Simulation summary

Compound, Symmetry, System, Functional, Result
WTaS3Te, -, "Br_Te center in a sheet, substituted fraction x = 1/6", GGA-PBEsol, density of states within about 0.4 eV of the Fermi level 0.448 states/eV per atom
monoclinic AgCoLa2, #11, "(0 1 0) slab, 4.5 Å slab", r²SCAN+rVV10, work function 2.68 eV
cubic GaAl3Sb4, #215, -, DFT-LDA, Vickers hardness (empirical estimate) 4.956 GPa; longitudinal speed of sound in a polycrystal 4.626 km/s; transverse speed of sound in a polycrystal 2.646 km/s; elastic Debye temperature 287.4 K
monoclinic Eu2SiS4, #11, "V_Eu^× center (site 1 of 2), 28-atom simulation cell", r²SCAN, net spin moment of the cell 47 μB; largest spin moment on one atom 6.744 μB
monoclinic MoTaS4, #7, "ultrathin sheet, N = 2 layers", rVV10, density of states within about 0.2 eV of the Fermi level 0.524 states/eV per atom
orthorhombic AlGaMgO4, #74, -, GGA-PBEsol, formation energy -2.66 eV per atom
orthorhombic PuSb2, #64, -, GGA-PBEsol, net magnetic moment 1.68 μB per atom
monoclinic ZnCdMg3S3Se2, #8, -, GGA-PBEsol, formation energy -1.06 eV per atom
RaMn2O3, C2/m, "neutral F interstitial, 36-atom cell", HSE, calculated widest gap near the Fermi level 2.486 eV; calculated gap between filled and empty levels 2.486 eV; net spin moment of the cell 1 μB; largest spin moment on one atom 4.302 μB
La3Rh2CuIn3, P-62m, "(10-10) surface, 13.0 Å film", GGA-PBEsol, calculated band gap 0.00 eV
monoclinic VSrO3, #11, "(0 1 0) slab, 4.0 Å slab", HLE17, largest spin moment on one atom 1.051 μB
tetragonal SnSr2O4, #138, "S_O center (site 1 of 3), substituted fraction x = 1/16", r²SCAN, lattice constant a 5.989 Å; lattice constant c 12.29 Å; mean distance from the doped site to its 2 nearest neighbours 2.399 Å; change in volume per atom 5.735 %